Simulation summary

crystal & space group & case & theory & mean density of states in a window of roughly ±0.4 eV centred on EF [states/eV per atom] \\
\hline
Hf3Zr3FeSe2 & P-62m & 1 + 1 superlattice & r2SCAN+rVV10 & 0.705 \\